DFT results

Formula, Symmetry, System, Functional, Remark, ¹⁷O principal hyperfine coupling constant (smallest in magnitude) [MHz], Intermediate-magnitude principal value of the ¹⁷O hyperfine tensor [MHz], ¹⁷O principal hyperfine coupling constant (largest in magnitude) [MHz], Core-polarization contribution to the ¹⁷O isotropic hyperfine coupling constant [MHz]
α-quartz SiO2, P3221, "Ga on Si's site next to interstitial H, charge +1, spin 1/2, about C1 symmetry, nucleus: O with 2 Si at 1.59 to 1.64 Å, 2.53 Å from the atom with the most spin", HSE, "HSE06, which gave the structure, may spread the hole too far", 1.65, 1.92, -42.7, 12.1